{"compound": "Ce2O2Se", "space_group": "P-3m1, no. 164", "method": "DFT (PBEsol)", "net magnetic moment μ [μB per atom]": 0.4}
{"compound": "MnRh2Ga", "space_group": "Fm-3m, no. 225", "method": "HSE06 hybrid DFT", "net magnetic moment μ [μB per atom]": 1.2}
{"compound": "LaFeCo2", "space_group": "C2/m", "method": "DFT (PBEsol)", "remark": "doubtful: it relaxed to a cell whose proportions differ from the given one's by over 8%", "net magnetic moment μ [μB per atom]": 0.7}
{"compound": "MnB2", "space_group": "P63/mmc, no. 194", "measured": "MnB2 (AlB2 type, P6/mmm): saturation moment per atom = 0.0633 μB", "method": "DFT-LDA", "net magnetic moment μ [μB per atom]": 0.2}
{"compound": "Sc3CoAu2", "space_group": "P4/mmm, no. 123", "method": "LDA+SOC", "net magnetic moment μ [μB per atom]": 0.0}
{"compound": "Ni7Al", "space_group": "I4/mmm, no. 139", "system": "-0.75% isotropic strain within the (100) plane", "method": "r2SCAN meta-GGA", "net magnetic moment μ [μB per atom]": 0.5}
{"compound": "SrTiSb", "space_group": "I4/mmm, no. 139", "system": "lattice fixed to that of SrScSb", "method": "DFT (PBEsol)", "net magnetic moment μ [μB per atom]": 0.5}
{"compound": "Co2Al2SiGe", "space_group": "Imma", "method": "PBEsol+SOC", "net magnetic moment μ [μB per atom]": 0.1}